First-principles data

Task: estimate the r2SCAN+rVV10 result for Rh/1T-SnS₂ monolayer with one upper-face S monovacancy (one Rh atom, no substrate) (at the preferred binding site).
Answer: height above the mid-plane of the sheet -0.81 Å, Bader charge of Rh -0.08 e, local magnetic moment on the Rh atom from Hirshfeld partitioning 0.28 Bohr magnetons, total magnetic moment 1 Bohr magnetons, shortest Rh-S distance 2.37 Å and shortest Rh-Sn distance 2.48 Å

Task: estimate the r2SCAN ΔSCF result for Si incorporated on the In sublattice in CuAu-I ordered InGaAs₂ in P-4m2 (In and Ga in alternate (001) planes (the real alloy is mostly random), charge +1, atom: Ga with 4 As at 2.46 to 2.55 Å, 4.1 Å from the defect) (remark: such values missed their lab check, which had only other elements; one k-point can split like atoms by about 0.3 eV).
Answer: binding-energy shift of the Ga 2p photoemission peak from its position in the defect-free material 0.26 eV, Ga 2p BE shift due to initial-state effects, relative to the perfect lattice 0.26 eV and ΔE_B(Ga 2p) due to final-state effects (vs. the pristine host) 0.00 eV